α-cristobalite SiO$_{2}$(101) at a single-silanol coverage of 4.9 groups/nm², etch step (*O)3Zr(OH) + HF(g) → (*O)3ZrF + H2O(g) (HF replacing OH; Zr in place of the reacting Si atom), computational cell spanning 1.63 nm² in the surface plane
functional: r²SCAN+rVV10
remark: this method missed its lab check on barriers; a barrierless path may exist; a higher saddle may lie on the way; the saddle covers only a later part of the step; the saddle covers only part of the step
reverse barrier height measured from the adsorbed product state: 0.04 eV

Si(100)-(2×1) passivated with one Cl per dimer atom (two per dimer), etch step (*Si)SiCl3 + Cl(g) → *Si• + SiCl4(g) (Cl• breaking the last Si-Si back bond; once the site has reacted with 2 Cl2), simulation cell with a 1.18 nm² cross-section parallel to the surface
functional: rev-vdW-DF2//r²SCAN+rVV10
remark: r2SCAN+rVV10 missed its lab check on barriers; includes the strain of a crowded layer; its electronic state is in doubt; semilocal DFT tends to lower or remove radicals' barriers
E$_{a}$,rev (from the adsorbed products): 4.44 eV

regular Si-Si bond near the SiO$_{2}$/Si$_{0.75}$Ge$_{0.25}$(001) interface with Si$_{0.75}$Ge$_{0.25}$ strained to Si, 1.6 Å into the Si0.75Ge0.25 from interface 1, total charge 0, reaction: Si-Si + NH3 → Si-NH2 + H-Si
functional: r²SCAN+rVV10
remark: one path at one site in one model; not checked against measurements
back-reaction barrier, E$_{b}$,rev: 1.69 eV

a Si dangling bond (backed by two O and one Si) near the interface of SiO2 on Si(110), 1.4 Å into the amorphous SiO2 from interface 1, total charge 0, reaction: Si-H + HF → Si-F + H2
functional: r²SCAN+rVV10
remark: one path at one site in one model; the products have a lower arrangement; not checked against measurements
back-reaction barrier, E$_{b}$,rev: 2.06 eV
energy difference between final and initial states, E$_{f}$ − E$_{i}$: -0.61 eV